DFT results

## amorphous phase of HfO2, one triplet O2 molecule
PBE0-D3(BJ) on r2SCAN+rVV10 geometries results
remark: not checked against measurements; a learned potential made the glass; the search can miss sites where the gas takes an electron or reacts; in some cells the gas is partly an ion, which semilocal DFT favours, or some of the gas's spin passes to the glass
solution energy at the lowest site (from the free gas, negative if bound, median over 5 cells): 1.61 eV

## Ge dangling bond backed by two Ge atoms and one Si atom near the interface of SiO2 on Si0.25Ge0.75(001) at its own lattice constant, 0.5 Å into the Si0.25Ge0.75 from interface 2, total charge 0, reaction: Ge• + HF → Ge-F + H
HISS results
remark: one path at one site in one model; not checked against measurements
reaction energy from separated reactants to separated products: 1.06 eV

## HfSiO4 in I41/amd, N on O's site, net spin 1 μB at charge +2 and 0 μB at charge +1, in a metastable form at charge +2
DD-r2SCAN results
remark: one charge is never the lowest (negative U); the same atoms are lower as another defect; the spin is unsure; such barriers missed their lab check, and real ones can be far lower
Marcus capture barrier (hole capture at charge +1): 0.01 eV

## θ-Al2O3 in C2/m, N on O's site next to interstitial H, charge -1, spin 1/2, on the O site with 3 Al at a mean 1.83 Å, about Cs symmetry, nucleus: N with 1 H at 1.09 Å and 3 Al at 1.80 to 1.91 Å, part of the defect, 1.09 Å from the atom with the most spin
r2SCAN on HSE06 geometries results
remark: this charge is never the stable one
quadrupole coupling eQVzz/h of ¹⁴N: 1.87 MHz
net spin on the atom (in its Voronoi cell): 0.124 electrons